Computed values

r2SCAN run on Mg3O8Zn (No. 148) finished: shear modulus = 88 GPa, Young's modulus = 221 GPa
r2SCAN+rVV10 run on ZnCN2 (I-4m2), (100) surface finished: ionization energy = 5.88 eV